DFT results

## InGaZnO4 (amorphous), O atom (bonded to 3 In and 1 Ga; 3.15 Å from the defect) at an O vacancy holding two H (charge 0; as two H on metals; the missing O was bonded to 1 In and 2 Ga; nearest metals Ga at 2.0 Å, Ga at 2.0 Å, In at 2.4 Å, Zn at 2.9 Å and Zn at 3.0 Å)
DFT-r2SCAN results
remark: not checked against measurements; a learned potential made the glass; with the core hole its sign may differ
initial-state ΔBE(O 1s) vs. the O mean in the defect-free film: 0.21 eV
initial-state ΔBE(O 1s) vs. the same atom without the defect: 0.58 eV

## In2O3 (amorphous), O atom (bonded to 3 In; 3.28 Å from the defect) at an O vacancy (charge 0; the missing O was bonded to 3 In; nearest metals In at 1.8 Å, In at 1.8 Å, In at 2.5 Å, In at 3.4 Å and In at 3.7 Å)
DFT-r2SCAN results
remark: not checked against measurements; a learned potential made the glass; with the core hole its sign may differ
initial-state ΔBE(O 1s) vs. the O mean in the defect-free film: 0.28 eV
initial-state ΔBE(O 1s) vs. the same atom without the defect: 0.38 eV

## amorphous indium gallium zinc oxide with an atomic ratio of In:Ga:Zn = 2:1:2, O atom (bonded to 3 In; to 3 In and 1 Ga without the defect; 2.88 Å from the defect) at an O vacancy holding one H (charge +1; as H on metal; the missing O was bonded to 2 In and 2 Zn; nearest metals In at 2.1 Å, In at 2.3 Å, Zn at 2.5 Å, Zn at 3.1 Å and In at 3.7 Å)
DFT-r2SCAN results
remark: not checked against measurements; a learned potential made the glass; without the cell's charged background, about 0.2 eV higher per unit of positive charge; with the core hole its sign may differ
initial-state ΔBE(O 1s) vs. the O mean in the defect-free film: -0.12 eV
initial-state ΔBE(O 1s) vs. the same atom without the defect: -0.19 eV

## amorphous indium gallium zinc oxide with an atomic ratio of In:Ga:Zn = 2:2:1, O atom (bonded to 1 In and 2 Ga; 2.54 Å from the defect) at interstitial H (charge -1; as a hydroxyl; nearest metals In at 2.6 Å, In at 2.6 Å, In at 2.8 Å, Zn at 3.1 Å and In at 3.2 Å)
DFT-r2SCAN results
remark: not checked against measurements; a learned potential made the glass; metals trap two of the electrons, and in HSE06 such forms are almost never as stable as charge +1; includes a lasting rearrangement of the glass; without the cell's charged background, about 0.2 eV higher per unit of positive charge; with the core hole its sign may differ
initial-state ΔBE(O 1s) vs. the O mean in the defect-free film: 0.23 eV
initial-state ΔBE(O 1s) vs. the same atom without the defect: -0.21 eV

## amorphous indium gallium zinc oxide with an atomic ratio of In:Ga:Zn = 1:4:1, O atom (bonded to 1 In and 2 Ga; 3.75 Å from the defect) at an O vacancy (charge +2; the missing O was bonded to 1 In and 2 Ga; nearest metals Ga at 1.7 Å, Ga at 2.1 Å, In at 2.8 Å, Zn at 3.0 Å and Ga at 3.4 Å)
DFT-r2SCAN results
remark: not checked against measurements; a learned potential made the glass; without the cell's charged background, about 0.2 eV higher per unit of positive charge; with the core hole its sign may differ
initial-state ΔBE(O 1s) vs. the O mean in the defect-free film: -0.09 eV
initial-state ΔBE(O 1s) vs. the same atom without the defect: -0.08 eV

## amorphous In-Ga-Zn oxide (In:Ga:Zn = 1:3:6), O atom (bonded to 1 In, 1 Ga and 2 Zn; 3.90 Å from the defect) at an O vacancy (charge 0; the missing O was bonded to 1 In, 2 Ga and 1 Zn; nearest metals Ga at 1.6 Å, Ga at 1.7 Å, Zn at 1.8 Å, In at 2.8 Å and Ga at 3.2 Å)
DFT-r2SCAN results
remark: not checked against measurements; a learned potential made the glass; with the core hole its sign may differ
initial-state ΔBE(O 1s) vs. the O mean in the defect-free film: 0.39 eV
initial-state ΔBE(O 1s) vs. the same atom without the defect: -0.07 eV

## amorphous indium gallium zinc oxide with an atomic ratio of In:Ga:Zn = 2:1:3, O atom (neighbours Zn at 1.94 Å (which has 4 O), Zn at 1.99 Å (4 O), In at 2.10 Å (6 O), In at 2.25 Å (5 O); 2.75 Å from the defect) at an O vacancy holding one H (charge -1; as H on metal; the missing O was bonded to 2 In and 1 Zn; nearest metals Zn at 1.8 Å, In at 2.1 Å, In at 2.3 Å, In at 3.3 Å and In at 3.4 Å)
DFT-r2SCAN results
remark: not checked against measurements; a learned potential made the glass; metals trap two of the electrons, and in HSE06 such forms are almost never as stable as charge +1; includes a lasting rearrangement of the glass; without the cell's charged background, about 0.2 eV higher per unit of positive charge; with the core hole its sign may differ
initial-state ΔBE(O 1s) vs. the O mean in the defect-free film: 0.12 eV
initial-state ΔBE(O 1s) vs. the same atom without the defect: 0.27 eV

## amorphous indium gallium zinc oxide with an atomic ratio of In:Ga:Zn = 2:1:1, O atom (bonded to 1 In, 2 Ga and 1 Zn; to 2 Ga and 1 Zn without the defect; 3.22 Å from the defect) at an O vacancy holding two H (charge +2; as one H on metal and a hydroxyl; the missing O was bonded to 2 Ga and 1 Zn; nearest metals Ga at 1.8 Å, Ga at 1.9 Å, Zn at 2.1 Å, Ga at 2.5 Å and Ga at 3.7 Å)
DFT-r2SCAN results
remark: not checked against measurements; a learned potential made the glass; without the cell's charged background, about 0.2 eV higher per unit of positive charge; with the core hole its sign may differ
initial-state ΔBE(O 1s) vs. the O mean in the defect-free film: 0.90 eV
initial-state ΔBE(O 1s) vs. the same atom without the defect: 0.15 eV

## amorphous indium gallium zinc oxide with an atomic ratio of In:Ga:Zn = 5:1:3, O atom (bonded to 3 In and 1 Zn; 3.83 Å from the defect) at an O vacancy (charge +2; the missing O was bonded to 2 In and 1 Zn; nearest metals Zn at 2.0 Å, In at 2.4 Å, In at 2.5 Å, In at 3.4 Å and In at 3.5 Å)
DFT-r2SCAN results
remark: not checked against measurements; a learned potential made the glass; without the cell's charged background, about 0.2 eV higher per unit of positive charge; with the core hole its sign may differ
initial-state ΔBE(O 1s) vs. the O mean in the defect-free film: -0.02 eV
initial-state ΔBE(O 1s) vs. the same atom without the defect: 0.00 eV

## amorphous In-Ga-Zn oxide (In:Ga:Zn = 3:2:1), O atom (bonded to 2 In and 2 Ga; 2.64 Å from the defect) at interstitial H (charge -1; as a hydroxyl; nearest metals Zn at 2.3 Å, Ga at 2.5 Å, In at 2.7 Å, In at 2.7 Å and In at 2.7 Å)
DFT-r2SCAN results
remark: not checked against measurements; a learned potential made the glass; it may ionize in a larger cell; metals trap two of the electrons, and in HSE06 such forms are almost never as stable as charge +1; includes a lasting rearrangement of the glass; without the cell's charged background, about 0.2 eV higher per unit of positive charge; with the core hole its sign may differ
initial-state ΔBE(O 1s) vs. the O mean in the defect-free film: 0.45 eV
initial-state ΔBE(O 1s) vs. the same atom without the defect: 0.07 eV

## amorphous indium gallium zinc oxide with an atomic ratio of In:Ga:Zn = 1:2:1, O atom (bonded to 2 In and 1 Ga; 3.65 Å from the defect) at interstitial H (charge -1; as H on metal; nearest metals Ga at 1.7 Å, In at 2.1 Å, In at 2.4 Å, Zn at 2.8 Å and In at 3.0 Å)
DFT-r2SCAN results
remark: not checked against measurements; a learned potential made the glass; usually not the lowest form at this charge; includes a lasting rearrangement of the glass; without the cell's charged background, about 0.2 eV higher per unit of positive charge; with the core hole its sign may differ
initial-state ΔBE(O 1s) vs. the O mean in the defect-free film: -0.49 eV
initial-state ΔBE(O 1s) vs. the same atom without the defect: 0.09 eV

## amorphous indium gallium zinc oxide with an atomic ratio of In:Ga:Zn = 10:1:1, O atom (bonded to 4 In; 3.05 Å from the defect) at interstitial H (charge -1; as a hydroxyl; nearest metals In at 2.4 Å, In at 2.5 Å, In at 2.6 Å, In at 2.9 Å and In at 3.1 Å)
DFT-r2SCAN results
remark: not checked against measurements; a learned potential made the glass; it may ionize in a larger cell; metals trap two of the electrons, and in HSE06 such forms are almost never as stable as charge +1; without the cell's charged background, about 0.2 eV higher per unit of positive charge; with the core hole its sign may differ
initial-state ΔBE(O 1s) vs. the O mean in the defect-free film: 0.40 eV
initial-state ΔBE(O 1s) vs. the same atom without the defect: 0.01 eV